Compound & Theory & Remark & Thermodynamic threshold energy at 0 K [eV] \\
\hline
gas-phase dissociative electron attachment e⁻ + Si(NEt2) → Si⁻ + NEt2 & CCSD(T)//ωB97X-D3(BJ) & not checked against measurements & 2.50 \\